[PBEsol on rescaled r2SCAN geometries] IrAl [Pm-3m, #221], free-standing (111) slab, 0.78 nm thick,, 9-atomic-layer slab with two Al-terminated surfaces: density of states at the Fermi level = 0.389 states/(eV atom)
[DFT-PBEsol] D03 Cu3Al (remark: not checked against measurements; the lattice has imaginary phonons at 295 K in one or more functionals): product ρλ of resistivity and mean free path (constant mean free path) = 7.12 ×10⁻¹⁶ Ω m²
[r2SCAN with HSE06 band edges] germanium, substitutional indium impurity (In_Ge), using elemental reference phases for the atomic chemical potentials (remark: an unsure finite-size correction; not checked against measurements): formation energy with Fermi level in mid gap = 0.47 eV, most stable charge with Fermi level in mid gap = -1 e
[HSE06 on r2SCAN geometries] an extra K atom in amorphous sp²-bonded BN, charge +1, Fermi level at mid-gap, mean over cells' lowest sites (remark: not checked against measurements; the glass is a bond-switching model; the guest binds to a flaw of the glass in some cells; the glass settled further in some cells): solution energy (against a free K atom) = -2.82 eV
[PBEsol on HSE06 geometries] silicon, oxygen–aluminum complex (O_i–Al_Si), charge 0, spin 1/2, about Cs symmetry, nucleus: Al with 1 O at 1.69 Å and 3 Si at 2.39 to 2.55 Å, part of the defect, 2.55 Å from the atom with the most spin (remark: this charge is never the stable one; probably depends on the cell's size; sensitive to the k-mesh): quadrupole coupling eQVzz/h of ²⁷Al = 11.6 MHz, net spin on the atom (in its Voronoi cell) = 0.066 electrons
[transition-state theory on HSE06-D3(BJ)//r2SCAN+rVV10] a-Si3N4 surface at coverages of 4.3 nm⁻² for NH2 and 4.3 nm⁻² for NH, etch step (*N)3SiF + HF(g) → (*N)2SiF2 + *NH (HF breaking the Si-N back bond), fourfold-coordinated Si, initially 1.60 Å from F and 1.73/1.76/1.78 Å from its N neighbors, 1.78 Å bond dissociates, 1.16 nm² simulation cell (remark: r2SCAN+rVV10 missed its lab check on barriers; its edge-sharing tetrahedra may be unusually reactive; one patch of a glass that a learned potential made; one site of one small amorphous model; the surface is metastable, as it has a lower form): log10 of the rate of crossing the barrier in s⁻¹ (from the gas at 1 Torr, per free site, 250 °C) = -3.0, log10 of the rate of crossing the barrier in s⁻¹ (from the gas at 1 Torr, per free site, 600 °C) = -0.8, log10 of the rate constant of crossing the barrier in s⁻¹ (from the adsorbed state, 25 °C) = -9.3, log10 of the rate constant of crossing the barrier in s⁻¹ (from the adsorbed state, 250 °C) = -0.1, log10 of the rate constant of crossing the barrier in s⁻¹ (from the adsorbed state, 600 °C) = 4.8
[PBEsol on HSE06 geometries] a-HfO2-coated a-In3GaZn2O8, model's 4 O atoms bonded to three In and one Ga in the amorphous In3GaZn2O8 in a stack (remark: atoms' shifts narrowly missed their lab check; one small model of the interface): mean initial-state O 1s binding-energy shift (relative to the mean line inside the amorphous In3GaZn2O8) = 0.07 eV, lowest initial-state O 1s binding-energy shift (relative to the mean line inside the amorphous In3GaZn2O8) = -0.21 eV, highest initial-state O 1s binding-energy shift (relative to the mean line inside the amorphous In3GaZn2O8) = 0.46 eV
[HSE06 + Boltzmann transport with a constant mean free path] Rh3Pb2Se2 [R-3m], r2SCAN structure (remark: the same calculation in r2SCAN missed its lab check; the mean Hall coefficient's sign depends on the scattering that is assumed): apparent carrier density from the size of the mean Hall coefficient at 295 K = 1.37 ×10²² cm⁻³, Hall mobility at 295 K per nm of mean free path = 1.50 cm²/(V s)
[r2SCAN+rVV10] amorphous HfO2 with 6.7 OH per nm², reaction O-H* + Hf(MeCp)2Me(OMe) → O-Hf(MeCp)2(OMe)* + CH4 (Hf(MeCp)2Me(OMe) = methoxo(methyl)bis(methylcyclopentadienyl)hafnium) at a full inhibitor layer of acetylacetone (enol) (bound by Hacac + OH* → C5H7O2* + H2O; 3.3 per nm²), 1.19 nm² cell (remark: not checked against measurements; a surface atom is drawn up, over an unknown barrier; one patch of a glass that a learned potential made; the separated products may be too high): reaction energy (from the separated reactants to the separated products) = 0.26 eV
[DFT-r2SCAN] indium(III) arsenide [F-43m, #216], tensile loading in the [110] direction, uniaxial stress state (remark: this method missed its lab check): ideal tensile strength (first peak of the true stress) = 9.32 GPa, ratio of the ideal strength to the Young's modulus = 0.120
[r2SCAN+rVV10//PBE0-D3(BJ)] gas-phase reaction SiI3OCH(CH2N(CH3)2)(CH3) → SiIOCH(CH2N(CH3)2)(CH3) + I2 (remark: not checked against measurements): reaction enthalpy at 298 K = 224.6 kJ/mol
[rev-vdW-DF2//r2SCAN+rVV10] bare W(110) slab, TaCl5 adsorbed on a full inhibitor layer of butanethiol (bound by BuSH → C4H9* + S* + ½ H2; 2.7 per nm²), less one molecule per cell,, in-plane cell area 1.48 nm² (remark: not checked against measurements): molecular adsorption energy (negative if bound) = -3.08 eV
[DFT-PBEsol] polar orthorhombic (Pca21) Hf0.5Zr0.5O2 with La on 6.25% of the cation sites and compensating vacancies on 1.56% of the O sites, (111) film at -1% biaxial strain, one quasi-random Hf15Zr15La2O63 cell, uniform polarization reversal through the tetragonal structure (remark: the same calculation in r2SCAN+rVV10 missed its lab check; the tetragonal structure is distorted; real films switch at far lower fields): intrinsic coercive field from the path's steepest slope (forward) = 8.1 MV/cm, intrinsic coercive field from the path's steepest slope (backward) = 10.6 MV/cm
[B2GP-PLYP-D3(BJ)//ωB97X-D3(BJ)] dissociative electron capture by gaseous GaF2(OH) to give GaF(OH) + F⁻ (remark: not checked against measurements): thermochemical threshold energy at 0 K = 1.89 eV
[HISS] O vacancy near the SiO2/Si(001) interface (model 3), d = 0.3 Å into Si from interface 1, 2 bonded Si neighbours (remark: one site in one model; shallow levels aren't counted): stable charge across the gap of Si = 0.00 e
[DFT-r2SCAN] low-density amorphous structure of InGaZnO4 at 5.53 grams per cubic centimetre, O atom (bonded to 1 Ga and 2 Zn; 2.54 Å from the defect) at an O vacancy holding one H (charge -1; as H on metal; the missing O was bonded to 1 Ga and 2 Zn; nearest metals Zn at 1.8 Å, Zn at 2.5 Å, Ga at 2.7 Å, Zn at 3.4 Å and Ga at 3.8 Å) (remark: such values missed their lab check; a learned potential made the glass; metals trap two of the electrons, and in HSE06 such forms are almost never as stable as charge +1): quadrupole coupling C_Q of ¹⁷O = 4.43 MHz, field-gradient asymmetry η = 0.06